Calculated properties

| crystal | space group | system | functional | energy relative to the unstrained structure [meV atom⁻¹] | uniaxial stress (tension positive) [GPa] |
|---|---|---|---|---|---|
| CaPb2Te3 | Immm | uniaxial strain ∥ [010]: +1% | PET-OMat-S (machine-learned potential) | 0.962 | 0.866 |
| K2S3 | Cmc2_1 | uniaxial strain ∥ [100]: +2.4% | SevenNet-0+D3(BJ) (machine-learned potential) | 0.592 | 0.319 |